Calculated properties

orthorhombic Ba2Lu2O5 [Ima2], N incorporated on the O sublattice (N_O) (site 1 of 3), 1 of 20 replaced by DD-r2SCANH → theoretical largest gap near EF 3.445 eV, theoretical energy gap between occupied and unoccupied states 3.445 eV, net magnetic moment of the simulation cell (spin only) 1 μ_B, largest local magnetic moment (spin contribution) 0.772 μ_B
SrSnO3 [Imma], Pd substituting for Sn, 1 in 6 by r2SCAN+D3(BJ)-ATM → theoretical largest gap near EF 1.817 eV, theoretical energy gap between occupied and unoccupied states 1.817 eV [measured: undoped SrSnO3 (Pnma): band gap = 4.16 eV]